When a neutral Sb vacancy in Rh2PdSb (space group I4/mmm) (32-atom cell) is calculated with DFT-PBEsol, the density of states within about 0.4 eV of the Fermi level is 1.089 states/eV per atom.
We ran DFT-PBEsol on a neutral vacancy on the F sublattice in tetragonal lithium fluoride (LiF) (space group #139) (32-atom supercell at -1.6% (001) epitaxial strain) and found that its net spin moment of the cell is 1 μB and its largest spin moment on one atom is 0.018 μB.
When a neutral Bi vacancy (site 1 of 2) in BaBi4O6Cl2 (space group I4/mmm) (26-atom cell, from the pure elements) is calculated with r2SCAN+D3(BJ), the formation energy is 5.24 eV.
We ran DFT-r2SCAN on tetragonal intermetallic Hf2ZrAl (space group #123) and found that its lattice constant a is 4.340 Å and its lattice constant c is 4.340 Å.
When ScMoO4F (space group C2/m) is calculated with DFT-HSE06, the formation energy is -2.84 eV per atom.
When tetragonal intermetallic Ti4CoZn3 (space group #123) is calculated with SOGGA (remark: doubtful: it includes the strain energy of another functional's geometry), the formation energy is -0.25 eV per atom.
We ran DFT-r2SCAN on a neutral Co-on-Fe antisite in tetragonal iron cobalt hafnium silicide FeCoHfSi2 (space group #119) (periodic cell with 25 atoms) and found that its mean outward shift of the defect site's first shell of neighbours is 0.009 Å and its largest shift of a host atom is 0.023 Å.
When the (100) face of orthorhombic francium copper oxide FrCuO2 (space group #63) (8.2-Å-thick slab) is calculated with r2SCAN+D4, the surface energy is 0.29 J/m².
When Ti substituting for Y (site 3 of 3) in trigonal ordered Mg0.5Zn1.5Y (space group #164) (1 out of 12) is calculated with SOGGA, the density of states within about 0.4 eV of the Fermi level is 0.542 states/eV per atom.
When the (100) face of orthorhombic dititanium carbide (Ti2C) (space group #62) (9.9-Å-thick slab) is calculated with SevenNet-l3i5 (machine-learned potential), the surface energy is 2.03 J/m².
When Te substituting for Se in tetragonal titanium selenide Ti3Se2 (space group #139) (1 out of 10) is calculated with r2SCAN+D3(BJ), the lattice constant a is 3.364 Å, the lattice constant c is 16.50 Å, the mean distance from the doped site to its 5 nearest neighbours is 2.771 Å and the change in volume per atom is 2.280 %.
We ran BEEF-vdW on Ru substituting for Fe in hexagonal intermetallic FeCo5 (space group #189) (1 out of 6) (remark: doubtful: it includes the strain energy of another functional's geometry) and found that its substitution energy is 0.40 eV.